Simulation summary

According to MACE-MPA-0 (machine-learned potential), gamma-TiAl (P4/mmm) (+2.4% biaxial strain in the (100) plane) has a softest optical mode frequency at q = 0 (negative if unstable) of 205.6 cm^-1. At the GGA-PBEsol level, K4ZnP2 (R-3m, rhombohedral) shows a calculated smallest valence-to-conduction band gap at the same k-point of 1.004 eV.